Relaxed structures from a DFT study of the reaction Si-CH3 + HBr → Si-Br + CH4 of one molecule with one Si-CH3 bond in organosilicate glass (SiCOH) with one methyl group to each Si (modelled as Si22C22O33H66)

They can include metastable forms, forms that only their symmetry keeps from distorting, and reference structures, such as a clean host or a free molecule. Many lattices were held, and may come from another functional. Learned potentials proposed many of the starting structures, and made any amorphous part.

A cell of the film with the gas or its products, at a minimum along the reaction's path (1 Br, 22 C, 67 H, 33 O and 22 Si atoms), relaxed in r2SCAN+rVV10:
145
Lattice="11.9226 0.101 -0.072 0.0994 11.7058 -0.0318 -0.0716 -0.0326 11.9666" pbc="T T T"
H 9.266 7.203 0.064
O 0.662 1.396 0.334
O 4.549 4.778 0.347
O 2.236 3.52 0.496
O 6.184 0.14 0.683
Si 4.608 0.589 0.679
O 4.525 2.194 0.704
Si 9.997 10.53 0.981
Si 3.748 3.578 1.094
O 7.095 4.643 1.094
H 4.288 7.806 1.288
H 2.663 8.514 1.3
O 10.547 0.254 1.378
H 11.958 9.165 1.533
O 8.435 10.523 1.489
Si 11.709 1.353 1.632
H 0.297 5.484 1.59
H 2.883 6.784 1.598
H 7.983 7.585 1.576
H 10.486 8.192 1.655
C 3.311 7.775 1.784
C 10.907 9.182 1.846
O 11.023 2.797 1.904
Si 7.184 11.41 1.939
O 4.025 11.684 1.986
O 9.361 4.766 2.392
Si 7.815 5.253 2.413
C 7.691 7.089 2.504
C 0.179 5.244 2.653
H 6.657 7.377 2.721
Si 10.768 4.102 2.829
C 3.77 3.838 2.914
H 10.878 9.355 2.928
Br 7.792 1.533 2.989
H 1.141 4.874 3.018
O 6.211 10.626 2.977
H 1.347 11.44 2.957
C 0.823 0.733 3.135
H 11.867 6.273 3.112
H 3.445 4.848 3.185
H 1.657 1.425 3.285
H 4.803 3.732 3.264
H 8.315 7.484 3.315
Si 4.655 11.049 3.36
H 3.144 3.118 3.452
Si 3.465 8.159 3.582
O 7.072 4.589 3.709
O 3.808 9.753 3.772
H 0.22 0.728 4.049
H 1.071 8.321 4.113
O 4.732 7.318 4.195
O 10.722 3.596 4.379
H 5.012 1.501 4.457
C 1.942 7.853 4.585
H 1.738 6.785 4.706
C 4.52 0.571 4.755
H 3.486 0.805 5.034
H 11.222 7.486 5.202
Si 7.192 4.82 5.314
H 5.032 0.189 5.644
O 6.717 6.337 5.649
H 2.048 8.286 5.588
O 8.756 4.743 5.726
Si 5.346 7.199 5.699
H 9.53 7.442 5.749
H 6.309 9.444 5.682
H 5.148 3.602 5.942
Si 10.123 3.878 5.863
H 6.576 2.554 6.041
H 9.223 1.608 6.136
C 10.568 7.57 6.074
C 6.204 3.566 6.229
C 5.728 8.859 6.406
H 0.125 11.452 6.353
H 10.683 8.577 6.488
H 1.882 11.333 6.475
O 4.23 6.375 6.559
H 4.813 9.416 6.639
O 11.163 4.82 6.694
C 9.797 2.304 6.757
C 0.977 11.636 7.015
H 10.715 1.801 7.07
H 0.94 1.007 7.234
H 6.271 3.759 7.306
H 6.329 8.765 7.316
Si 10.962 6.299 7.352
H 3.679 1.176 7.745
H 9.212 2.516 7.659
H 8.419 10.699 7.895
H 2.233 4.407 7.959
H 3.855 3.7 8.066
Si 3.917 6.166 8.139
O 0.42 6.518 8.227
O 1.014 9.084 8.174
H 4.763 11.523 8.279
C 3.212 4.499 8.444
O 9.736 6.206 8.43
C 4.187 0.754 8.618
O 2.892 7.324 8.625
Si 0.835 10.648 8.564
H 4.981 1.45 8.91
O 5.315 6.399 8.936
Si 1.335 7.671 8.913
H 8.401 0.372 9.037
C 8.472 10.988 8.952
O 11.309 10.943 9.207
O 10.02 8.634 9.336
O 7.631 7.523 9.402
H 5.215 9.513 9.411
H 7.552 10.644 9.437
H 3.069 4.329 9.517
Si 9.219 7.23 9.58
O 2.01 11.048 9.618
H 11.453 3.196 9.719
H 5.518 3.779 9.728
Si 9.95 10.216 9.731
H 7.261 4.046 9.863
Si 3.009 0.484 10.008
Si 6.134 7.31 10.004
H 8.938 2.507 10.126
H 0.532 4.509 10.13
O 2.251 1.882 10.343
C 5.329 8.927 10.327
C 6.362 3.763 10.421
C 0.044 3.642 10.588
C 1.113 7.797 10.738
H 4.33 8.783 10.749
H 6.493 2.743 10.79
H 10.06 1.439 11.003
H 0.097 8.078 11.023
H 5.91 9.524 11.039
C 9.122 1.99 11.069
H 1.794 8.569 11.114
H 11.207 4.102 11.215
C 9.575 6.521 11.239
H 1.372 6.856 11.239
H 8.303 1.296 11.271
O 9.903 10.288 11.35
O 3.911 11.68 11.303
Si 1.267 2.574 11.443
H 9.104 5.54 11.364
H 10.651 6.396 11.387
O 6.235 6.47 11.395
Si 6.026 4.912 11.821
H 9.178 2.717 11.882

A cell of the film after the reaction, with the volatile product taken out (1 Br, 21 C, 63 H, 33 O and 22 Si atoms), relaxed in r2SCAN+rVV10:
140
Lattice="11.9226 0.101 -0.072 0.0994 11.7058 -0.0318 -0.0716 -0.0326 11.9666" pbc="T T T"
H 9.375 7.486 0.001
O 4.616 4.717 0.165
O 2.245 3.596 0.306
O 0.739 1.422 0.428
O 6.137 0.116 0.561
Si 4.556 0.551 0.604
O 4.462 2.153 0.585
Si 3.749 3.58 0.932
Si 10.054 10.55 0.987
O 7.084 4.654 1.148
O 10.511 0.334 1.29
H 4.361 7.693 1.292
H 2.773 8.48 1.261
O 8.438 10.551 1.293
H 0.243 5.509 1.517
H 2.898 6.748 1.588
H 8.02 7.579 1.599
Si 11.69 1.386 1.656
C 3.373 7.717 1.769
H 11.957 9.267 1.828
Si 7.18 11.407 1.791
O 11.009 2.831 1.921
H 10.476 8.304 1.921
O 4.026 11.666 1.945
C 10.886 9.309 2.061
O 9.356 4.807 2.44
Si 7.805 5.274 2.457
C 7.681 7.11 2.526
C 0.18 5.282 2.587
H 6.643 7.411 2.693
Br 7.757 1.549 2.831
C 3.764 3.847 2.752
Si 10.776 4.148 2.837
H 1.158 4.912 2.906
O 6.248 10.608 2.857
H 3.442 4.854 3.032
H 11.9 6.319 3.046
H 1.304 11.45 2.984
H 4.794 3.731 3.11
H 10.776 9.571 3.12
C 0.712 0.705 3.2
H 3.132 3.123 3.275
Si 4.704 11.023 3.293
H 8.275 7.515 3.354
H 1.489 1.427 3.472
Si 3.513 8.127 3.564
O 7.058 4.594 3.74
O 3.88 9.718 3.724
H 0.045 0.599 4.061
H 1.117 8.352 4.102
O 4.753 7.274 4.212
H 5.052 1.481 4.384
O 10.777 3.672 4.397
C 1.98 7.855 4.56
C 4.589 0.541 4.694
H 1.751 6.79 4.662
H 3.558 0.752 5
H 11.364 7.386 5.21
Si 7.18 4.791 5.349
H 5.13 0.169 5.569
H 9.633 7.336 5.62
H 2.099 8.264 5.571
O 6.712 6.304 5.711
Si 5.337 7.163 5.73
H 6.293 9.409 5.712
O 8.742 4.69 5.753
H 5.128 3.571 5.947
Si 10.123 3.846 5.876
H 9.258 1.552 5.969
H 6.551 2.514 6.022
C 10.641 7.489 6.022
C 6.184 3.523 6.234
H 0.118 11.345 6.234
H 10.708 8.51 6.411
C 5.696 8.832 6.428
H 1.873 11.207 6.366
O 4.211 6.337 6.574
H 4.774 9.389 6.63
C 9.807 2.208 6.653
O 11.111 4.754 6.802
H 10.728 1.699 6.945
C 0.97 11.54 6.892
H 0.947 0.916 7.073
H 6.252 3.69 7.314
Si 10.934 6.271 7.375
H 6.275 8.752 7.354
H 9.2 2.341 7.556
H 3.719 1.172 7.72
H 2.216 4.339 7.976
H 3.851 3.67 8.141
O 0.931 9.029 8.142
Si 3.876 6.133 8.152
O 0.368 6.471 8.3
H 4.825 11.561 8.315
O 9.664 6.299 8.4
H 8.283 11.365 8.373
C 3.182 4.467 8.478
Si 0.809 10.611 8.474
C 4.194 0.773 8.622
O 2.846 7.301 8.608
Si 1.296 7.649 8.923
H 4.942 1.501 8.956
O 5.265 6.359 8.968
O 11.304 11 9.131
O 9.872 8.792 9.195
O 7.548 7.593 9.343
C 8.501 11.326 9.446
Si 9.145 7.361 9.512
H 5.081 9.472 9.483
O 2.015 10.993 9.495
H 5.97 3.731 9.627
H 3.023 4.333 9.554
H 8.552 0.647 9.83
Si 9.991 10.303 9.794
H 11.188 2.938 9.895
Si 2.96 0.451 9.951
H 0.252 4.304 9.963
Si 6.094 7.296 10.004
H 7.621 10.925 9.962
H 7.665 3.952 10.092
O 2.144 1.818 10.275
C 5.232 8.869 10.384
C 11.79 3.6 10.527
C 6.666 3.704 10.469
C 1.111 7.836 10.745
H 4.246 8.685 10.821
H 6.696 2.683 10.867
H 0.112 8.159 11.049
H 1.821 8.599 11.084
H 5.808 9.47 11.096
C 9.576 6.734 11.191
H 11.127 4.038 11.279
H 10.652 6.546 11.263
H 1.352 6.901 11.266
O 3.816 11.622 11.264
Si 1.224 2.555 11.399
H 9.06 5.794 11.409
O 6.322 6.436 11.366
O 10.201 10.134 11.4
Si 6.128 4.877 11.787

A cell of the film after the reaction, with the volatile product taken out (1 Br, 21 C, 63 H, 33 O and 22 Si atoms), relaxed in r2SCAN+rVV10:
140
Lattice="11.9226 0.101 -0.072 0.0994 11.7058 -0.0318 -0.0716 -0.0326 11.9666" pbc="T T T"
H 9.407 7.44 -0.007
O 4.595 4.716 0.159
O 2.225 3.587 0.306
O 0.733 1.399 0.396
O 6.149 0.141 0.601
Si 4.563 0.558 0.623
O 4.448 2.158 0.616
Si 3.727 3.586 0.938
Si 10.038 10.547 0.985
O 7.059 4.634 1.148
O 10.5 0.332 1.272
H 4.381 7.774 1.297
H 2.779 8.533 1.264
O 8.431 10.543 1.333
Si 11.695 1.369 1.632
H 0.267 5.503 1.595
H 2.934 6.796 1.56
H 8.018 7.548 1.578
C 3.388 7.771 1.764
H 11.959 9.256 1.777
Si 7.182 11.411 1.831
O 11.038 2.824 1.905
H 10.477 8.301 1.904
O 4.019 11.655 1.95
C 10.895 9.304 2.036
O 9.34 4.761 2.429
Si 7.795 5.25 2.451
C 7.694 7.088 2.514
C 0.15 5.278 2.661
H 6.663 7.401 2.702
C 3.728 3.882 2.753
Si 10.76 4.115 2.845
Br 7.786 1.532 2.89
O 6.239 10.616 2.889
H 1.281 11.398 2.945
H 1.117 4.93 3.036
H 3.397 4.892 3.012
H 4.755 3.777 3.123
H 11.82 6.311 3.105
H 10.812 9.564 3.097
C 0.723 0.67 3.163
H 3.094 3.164 3.283
H 8.31 7.489 3.327
Si 4.692 11.037 3.311
H 1.53 1.367 3.412
Si 3.509 8.149 3.568
O 7.046 4.586 3.741
O 3.869 9.739 3.762
H 0.07 0.591 4.038
H 1.114 8.377 4.092
O 4.748 7.289 4.209
H 5.026 1.515 4.37
O 10.731 3.6 4.393
C 1.969 7.863 4.547
H 1.729 6.799 4.626
C 4.574 0.574 4.694
H 3.543 0.778 5.005
H 11.363 7.428 5.2
Si 7.174 4.795 5.348
H 5.126 0.218 5.57
H 9.629 7.334 5.597
H 2.086 8.252 5.566
O 8.738 4.693 5.749
O 6.712 6.313 5.699
Si 5.338 7.172 5.725
H 6.29 9.42 5.709
Si 10.11 3.836 5.878
H 6.545 2.525 6.044
H 5.121 3.581 5.957
C 10.631 7.503 6.008
H 9.215 1.561 6.067
C 6.177 3.537 6.245
H 0.12 11.389 6.27
H 10.673 8.52 6.411
C 5.699 8.839 6.428
H 1.877 11.262 6.393
O 4.214 6.345 6.57
H 4.779 9.394 6.64
C 9.79 2.231 6.716
O 11.127 4.765 6.75
C 0.974 11.575 6.93
H 10.711 1.717 7.002
H 0.941 0.948 7.138
H 6.244 3.715 7.323
Si 10.945 6.274 7.345
H 6.287 8.755 7.348
H 9.208 2.401 7.63
H 3.721 1.161 7.718
H 2.23 4.334 7.965
H 3.865 3.67 8.136
Si 3.886 6.132 8.148
O 0.955 9.036 8.131
O 0.383 6.476 8.261
H 8.353 11.324 8.273
H 4.814 11.531 8.29
O 9.684 6.275 8.383
C 3.193 4.464 8.47
Si 0.824 10.611 8.492
C 4.204 0.75 8.61
O 2.858 7.297 8.617
H 4.969 1.463 8.935
Si 1.303 7.648 8.908
O 5.278 6.356 8.958
O 9.904 8.756 9.199
O 11.319 10.978 9.157
O 7.573 7.565 9.343
C 8.5 11.271 9.357
H 3.032 4.328 9.546
Si 9.169 7.327 9.507
H 5.133 9.475 9.476
O 2.031 10.981 9.519
H 5.937 3.704 9.631
H 8.495 0.589 9.768
H 11.209 2.898 9.849
Si 9.99 10.277 9.78
H 7.601 10.832 9.803
H 0.26 4.274 9.92
Si 2.983 0.441 9.955
Si 6.113 7.284 9.999
H 7.636 3.925 10.085
O 2.173 1.814 10.272
C 5.269 8.868 10.377
C 11.798 3.571 10.484
C 6.639 3.682 10.47
C 1.092 7.822 10.729
H 4.278 8.694 10.805
H 6.668 2.663 10.874
H 0.093 8.154 11.02
H 1.807 8.571 11.087
H 5.846 9.46 11.096
H 11.121 4.008 11.225
C 9.596 6.687 11.181
H 1.312 6.879 11.245
H 10.668 6.482 11.252
O 3.85 11.627 11.267
Si 1.226 2.54 11.381
H 9.066 5.754 11.397
O 6.323 6.419 11.361
O 10.142 10.132 11.393
Si 6.11 4.863 11.784

A cell of the film after the gas was taken out (22 C, 66 H, 33 O and 22 Si atoms), relaxed in r2SCAN+rVV10:
143
Lattice="11.9226 0.101 -0.072 0.0994 11.7058 -0.0318 -0.0716 -0.0326 11.9666" pbc="T T T"
O 2.225 3.653 0.099
O 0.775 1.436 0.222
O 6.162 0.222 0.372
Si 4.579 0.601 0.444
O 4.427 2.204 0.473
Si 3.719 3.645 0.748
Si 10.075 10.594 0.81
O 7.031 4.611 1.043
H 2.978 8.754 1.101
O 8.464 10.636 1.072
O 10.567 0.361 1.167
H 4.556 7.953 1.162
H 3.079 7.005 1.36
Si 11.782 1.386 1.486
H 8.402 2.055 1.54
H 8.059 7.486 1.462
H 0.286 5.56 1.59
C 3.55 7.964 1.6
H 11.948 9.258 1.639
Si 7.287 11.623 1.593
H 10.449 8.325 1.718
O 11.129 2.837 1.796
O 4.075 11.679 1.782
C 10.878 9.32 1.871
C 7.851 1.493 2.299
O 9.336 4.672 2.288
Si 7.804 5.2 2.339
C 7.745 7.038 2.408
C 3.693 4.004 2.552
C 0.117 5.317 2.645
H 6.726 7.376 2.616
H 7.037 2.135 2.654
O 6.384 10.857 2.732
Si 10.773 4.096 2.751
H 3.328 5.015 2.759
H 1.387 11.402 2.76
H 4.714 3.946 2.947
H 10.772 9.569 2.933
C 0.854 0.683 2.984
H 8.533 1.318 3.139
H 3.067 3.294 3.104
H 1.072 5 3.074
H 11.723 6.331 3.086
Si 4.826 11.169 3.15
H 1.684 1.365 3.196
H 8.389 7.429 3.204
Si 3.632 8.291 3.416
O 7.063 4.532 3.636
O 4.083 9.846 3.677
H 1.213 8.565 3.846
H 0.231 0.625 3.883
O 4.791 7.338 4.075
H 5.095 1.693 4.159
O 10.717 3.546 4.289
C 2.045 8.043 4.332
H 1.792 6.98 4.398
C 4.647 0.751 4.493
H 3.609 0.954 4.777
H 11.511 7.598 5.136
Si 7.202 4.807 5.237
H 5.181 0.424 5.391
H 9.762 7.346 5.366
H 2.127 8.426 5.356
O 6.748 6.335 5.54
O 8.769 4.723 5.63
Si 5.378 7.202 5.589
H 6.326 9.45 5.606
Si 10.139 3.865 5.777
H 5.159 3.599 5.893
C 10.705 7.578 5.873
H 6.593 2.565 6.042
H 9.245 1.598 6.108
H 0.148 11.423 6.062
C 6.214 3.581 6.186
H 1.905 11.268 6.175
H 10.623 8.577 6.312
C 5.743 8.856 6.319
O 4.26 6.361 6.431
H 4.822 9.406 6.542
O 11.178 4.829 6.581
C 9.831 2.306 6.705
C 1.009 11.599 6.714
H 0.995 0.972 6.913
H 10.755 1.805 7.006
Si 11.001 6.331 7.196
H 6.333 8.758 7.235
H 6.274 3.817 7.254
H 3.761 1.199 7.55
H 9.264 2.529 7.615
H 2.257 4.38 7.824
Si 3.925 6.169 8.011
O 0.992 9.072 7.956
H 3.88 3.704 8.059
O 0.433 6.517 8.128
H 4.84 11.567 8.142
O 9.733 6.323 8.227
H 8.307 11.336 8.18
Si 0.847 10.653 8.287
C 3.208 4.515 8.35
C 4.23 0.79 8.45
O 2.908 7.352 8.46
H 4.995 1.501 8.783
O 5.314 6.379 8.83
Si 1.354 7.701 8.755
O 11.328 11.03 8.92
O 9.931 8.804 9.051
O 7.612 7.588 9.194
O 2.037 11.038 9.327
C 8.519 11.311 9.254
H 3.017 4.413 9.424
Si 9.211 7.369 9.355
H 5.202 9.501 9.389
H 6.042 3.698 9.487
H 8.534 0.639 9.632
Si 10.034 10.33 9.617
H 11.181 2.91 9.704
H 0.215 4.299 9.749
Si 2.988 0.492 9.779
H 7.649 10.885 9.766
Si 6.162 7.296 9.87
H 7.723 3.885 10.018
O 2.175 1.869 10.074
C 11.775 3.593 10.323
C 5.321 8.874 10.278
C 6.704 3.664 10.357
C 1.151 7.891 10.576
H 4.322 8.695 10.686
H 6.692 2.646 10.763
H 0.154 8.227 10.868
H 1.868 8.643 10.926
C 9.641 6.739 11.033
H 5.89 9.447 11.019
H 11.111 4.026 11.079
H 10.717 6.563 11.118
H 1.372 6.951 11.094
O 3.827 11.68 11.104
Si 1.233 2.584 11.194
H 9.128 5.796 11.248
O 6.404 6.411 11.217
O 10.274 10.212 11.22
Si 6.143 4.863 11.641
H 9.351 7.459 11.803
O 4.542 4.716 11.923

A cell of the film with the gas or its products, at a minimum along the reaction's path (1 Br, 22 C, 67 H, 33 O and 22 Si atoms), relaxed in r2SCAN+rVV10:
145
Lattice="11.7805 -0.0868 0.4694 -0.0951 12.0112 -0.5051 0.4679 -0.5009 11.1745" pbc="T T T"
O 1.004 5.513 0.007
O 0.698 10.982 0.236
H 10.621 1.175 0.4
H 5.339 8.293 0.465
Si 2.472 5.606 0.717
Si 2.26 10.852 0.654
H 10.289 3.312 0.854
H 7.895 9.255 0.851
H 3.058 1.21 1.149
H 9.444 4.841 1.126
O 2.78 7.157 1.051
H 5.079 9.923 1.071
C 8.788 8.711 1.176
H 9.805 -0.079 1.339
C 5.053 8.868 1.35
H 7.062 11.366 1.284
O 7.171 2.852 1.386
C 9.805 3.929 1.618
H 8.452 7.812 1.703
C 3.125 0.366 1.841
H 6.158 4.511 1.802
Br 5.989 5.939 1.801
O 2.352 9.656 1.752
H 9.329 9.347 1.879
H 4.191 0.143 1.96
H 2.397 3.511 2.034
Si 3.361 8.38 1.961
H 0.877 1.362 2.092
H 5.826 8.717 2.11
C 2.507 4.578 2.246
C 6.671 11.734 2.238
H 10.577 4.244 2.326
H 6.087 0.551 2.518
Si 8.387 3.125 2.487
C 0.13 1.845 2.72
H 0.282 2.925 2.67
H 6.102 10.939 2.722
H 2.741 0.671 2.816
H 10.927 1.536 2.775
H 3.46 4.716 2.766
H 1.707 4.867 2.935
O 8.751 1.668 3.13
H 11.273 8.893 3.29
O 9.189 11.288 3.524
H 7.933 5.24 3.732
Si 8.092 0.361 3.827
C 3.321 7.912 3.752
C 7.865 4.168 3.929
H 3.958 7.044 3.949
H 9.755 8.351 4.031
H 2.3 7.664 4.063
C 10.661 8.943 4.199
H 3.44 11.241 4.226
H 6.857 3.949 4.295
H 3.672 8.734 4.388
Si 0.186 1.282 4.458
H 4.637 0.61 4.589
Si 10.263 10.695 4.602
O 11.616 11.595 4.559
H 8.561 3.931 4.746
H 0.57 5.293 5.029
H 11.221 8.472 5.011
H 7.423 8.994 4.97
O 1.636 1.613 5.111
H 4.133 4.923 5.186
C 4.026 0.035 5.291
O 7.428 0.711 5.275
H 1.4 9.828 5.313
H 4.599 11.593 5.526
H 6.522 10.393 5.564
O 10.788 1.952 5.755
C 7.079 9.505 5.878
H 1.638 4.248 5.983
C 1.058 5.176 6.005
Si 2.778 1.088 6.143
H 5.507 5.527 6.13
H 1.747 6.016 6.13
O 9.582 10.864 6.085
C 4.537 5.025 6.199
O 6.051 2.678 6.323
H 7.729 6.448 6.371
H 6.389 8.83 6.393
C 1.233 9.532 6.353
H 1.698 8.553 6.504
Si 7.174 1.56 6.618
O 3.45 2.427 6.774
H 3.861 5.669 6.767
Si 8.527 9.957 6.937
Si 4.744 3.382 6.997
H 11.935 9.33 6.976
O 8.542 2.247 7.095
Si 10.159 2.361 7.196
O 2.056 0.251 7.333
O 10.429 3.94 7.431
H 8.187 5.094 7.405
C 7.934 6.157 7.408
O 9.339 8.64 7.39
Si 1.906 10.789 7.518
O 10.775 6.518 7.73
O 6.598 0.62 7.814
Si 11.53 5.075 7.763
H 5.021 7.954 7.824
O 3.433 10.393 7.941
H 7.018 6.29 7.991
Si 9.324 7.17 8.074
O 8.075 10.778 8.279
H 10.728 0.296 8.393
H 1.375 7.709 8.509
C 10.822 1.368 8.584
O 4.989 3.541 8.594
H 11.879 1.583 8.764
C 5.212 8.311 8.841
O 0.973 10.923 8.833
H 2.769 6.658 8.851
H 7.77 3.648 9.009
H 6.296 8.354 8.993
Si 4.441 9.966 9.141
Si 7.01 -0.164 9.178
H 2.218 2.475 9.285
O 12.09 4.798 9.274
C 1.896 7.151 9.293
O 5.608 11.104 9.252
H 10.269 1.597 9.499
H 4.812 7.561 9.53
H 3.219 1.073 9.683
O 9.211 7.371 9.684
C 2.946 2.084 10.003
Si 0.759 5.892 10.015
H 2.252 7.863 10.041
Si 4.416 3.191 10.077
H 9.182 3.552 10.066
C 8.092 3.652 10.052
O 7.582 0.845 10.312
O 11.209 8.997 10.385
H 7.841 4.63 10.477
O 3.605 9.933 10.522
Si 11.901 10.45 10.627
H 9.875 -0.365 10.799
O 4.034 4.6 10.792
O 5.62 2.495 10.927
Si 10.254 7.772 10.876
H 2.438 2.014 10.971
Si 7.237 2.308 10.97
O 11.22 6.489 11.151
C 10.688 -0.342 11.528

A cell of the film with the gas or its products, at a minimum along the reaction's path (1 Br, 22 C, 67 H, 33 O and 22 Si atoms), relaxed in r2SCAN+rVV10:
145
Lattice="11.7805 -0.0868 0.4694 -0.0951 12.0112 -0.5051 0.4679 -0.5009 11.1745" pbc="T T T"
O 0.943 5.586 0.26
O 10.76 7.187 0.275
O 0.821 10.697 0.301
H 9.726 3.205 0.399
C 10.455 0.207 0.6
H 10.906 1.204 0.592
H 7.778 9.457 0.568
Si 2.409 10.78 0.669
H 9.344 4.872 0.835
Si 2.474 5.659 0.847
H 2.661 1.199 0.898
C 8.616 8.937 1.041
H 5.471 8.81 1.074
H 7.129 11.695 1.068
O 6.887 2.757 1.182
C 9.516 3.87 1.243
O 2.757 7.212 1.201
H 4.142 0.515 1.538
H 10.124 0.002 1.623
C 3.051 0.469 1.614
H 8.204 8.088 1.596
H 9.074 9.625 1.754
H 10.419 3.909 1.856
O 2.693 9.756 1.898
H 5.578 7.303 1.991
C 5.199 8.332 2.021
H 0.687 1.453 2.119
H 2.575 3.516 2.073
C 6.678 11.83 2.056
Si 8.059 3.269 2.214
C 2.73 4.572 2.312
Si 3.361 8.306 2.257
H 5.927 0.499 2.437
H 6.3 10.868 2.409
H 2.764 0.775 2.623
H 3.776 4.675 2.627
H 11.074 6.167 2.646
C 0.121 2.04 2.844
H 0.449 3.081 2.794
H 7.051 5.449 2.811
H 5.718 8.853 2.831
H 10.846 1.923 3.03
H 11.155 9.203 3.007
O 8.518 1.98 3.118
H 2.087 4.834 3.157
C 7.307 4.527 3.345
O 9.148 11.616 3.474
Si 7.967 0.581 3.726
H 6.388 4.122 3.786
H 9.693 8.56 3.78
C 10.578 9.18 3.939
Br 10.978 5.74 4.01
C 2.902 7.841 3.986
H 1.818 7.736 4.105
H 7.985 4.783 4.165
H 3.354 11.079 4.165
H 3.361 6.883 4.252
H 4.644 0.358 4.484
Si 0.26 1.385 4.547
Si 10.173 10.875 4.502
H 3.256 8.583 4.71
H 11.19 8.685 4.698
H 3.948 4.751 5.026
H 7.473 8.744 4.98
O 11.646 -0.284 5.088
O 7.224 0.853 5.149
O 1.762 1.526 5.138
C 4.034 -0.181 5.214
H 1.274 9.801 5.402
H 6.596 10.227 5.387
H 4.616 11.319 5.401
H 0.905 4.6 5.484
H 5.452 5.412 5.695
C 7.105 9.355 5.813
O 10.997 2.122 5.946
C 4.484 4.969 5.954
O 9.486 10.87 5.989
Si 2.913 0.953 6.132
H 7.911 6.4 6.282
H 6.366 8.76 6.357
C 0.954 9.642 6.436
O 6.235 2.889 6.512
C 1.171 4.824 6.521
H 1.775 5.736 6.519
H 3.908 5.712 6.509
Si 7.167 1.576 6.587
O 3.675 2.266 6.701
H 1.056 8.577 6.666
Si 4.764 3.44 6.941
H 1.788 3.996 6.883
Si 8.517 9.905 6.874
H 11.669 9.799 6.964
O 8.624 2.014 7.08
Si 10.194 2.296 7.34
O 2.237 0.173 7.394
H 8.209 5.11 7.449
C 8.008 6.179 7.352
O 9.409 8.656 7.394
Si 1.9 10.724 7.577
O 6.496 0.547 7.65
O 10.826 6.448 7.691
O 10.319 3.864 7.751
H 7.049 6.391 7.832
H 5.142 7.76 7.865
O 3.347 10.058 7.933
Si 11.46 4.98 8.029
Si 9.401 7.166 8.046
O 8.005 10.743 8.181
H 10.746 0.162 8.41
O 4.733 3.799 8.525
H 1.371 7.632 8.614
C 10.816 1.219 8.685
H 11.857 1.434 8.946
H 7.364 3.721 8.87
C 5.289 8.161 8.873
Si 6.903 -0.221 9.024
H 2.694 6.506 8.989
O 1.094 10.985 8.964
H 6.366 8.258 9.051
Si 4.444 9.787 9.103
O 5.519 11.008 9.071
H 1.873 2.969 9.272
H 2.718 1.423 9.431
C 1.871 7.087 9.422
H 10.201 1.369 9.578
O 11.827 4.87 9.619
H 4.904 7.418 9.58
O 9.334 7.31 9.669
C 2.593 2.411 9.88
H 8.812 3.634 9.874
C 7.721 3.685 9.901
Si 4.186 3.326 9.984
O 7.402 0.837 10.139
H 2.3 7.817 10.111
Si 0.679 5.963 10.266
H 7.44 4.635 10.374
O 11.197 9.073 10.351
O 3.732 9.785 10.554
O 5.321 2.393 10.69
Si 12.019 10.429 10.732
Si 6.945 2.273 10.789
O 3.981 4.698 10.848
H 2.135 2.29 10.869
Si 10.239 7.877 10.904
H 10.042 -0.28 11.123
